{"compound": "MoO2(C2H5)Br(a) → MoO2(C2H4)Br(a) + H(a) on the Mo(110) facet", "method": "RPBE//rev-vdW-DF2", "activation energy (Ea) relative to the adsorbed reactant state [eV]": 0.87}
{"compound": "SiHSiH(a) → 2 SiH(a) over Ru(10-15)", "method": "r²SCAN+rVV10//rev-vdW-DF2", "remark": "the same calculation in rev-vdW-DF2 missed its lab check; an adsorbate has partly split", "activation energy (Ea) relative to the adsorbed reactant state [eV]": 1.00}